First-principles data

According to r²SCAN+U+rVV10, the (001) surface of monoclinic Cl3Ti (C2/c, no. 15) (terminated by 3 Cl, with 2 Ti, pattern: 2 of 2 that end so beneath, from the bulk band edges) has an ionization potential of 6.59 eV.
At the r²SCAN with HSE06 band edges level, S on As's site in B6As (R-3m) shows an unpaired-spin count for q = +1 of 0.00, an unpaired-spin count for q = 0 of 1 and an unpaired-spin count for q = -1 of 0.00.
At the r²SCAN with HSE06 band edges level, a Ti vacancy (VTi) in h-BaO3Ti (4f (1/3, 2/3, z) with z = 0.65, growth limit where the defect's ΔH_f is lowest) (remark: The perfect crystal gains by a distortion that a defect or a carrier set off in another calculation, so it is probably unstable at 0 K, and these numbers are for the undistorted form) shows a ΔH_f (E_F = E_VBM + E_g/2) of 1.32 eV.
At the HSE06 hybrid DFT level, the (100) surface of tetragonal KNaNbO5Pr (P4/nmm, no. 129) (terminated by 2 O, with KNaPrNbO beneath, from the bulk band edges) (remark: 4f levels left out) shows an electron affinity (EA) of 0.27 eV.
At the DD-RSH-CAM level, H in an interstitial position (H_i) in trigonal BaBi2O6 (P-31m, no. 162) shows a trap level E_t − E_v (1+/1−) of 3.66 eV and a trap depth E_c − E_t (1+/1−) of 0.53 eV.
According to r²SCAN+rVV10, the (100) surface of Cd2Sn2Sb3As (C2) (ending in 2 Sb over CdSn) has a WF of 5.03 eV.
At the r²SCAN+rVV10 level, a random alloy of GeTe1−xSex (x = 0.244) (R3m, no. 160) shows a volume per atom of 26.3 A^3/atom.
At the r2SCAN meta-GGA level, a random alloy of Ti2GaC0.75N0.25 (P63/mmc) shows a volume per atom of 13.4 A^3/atom.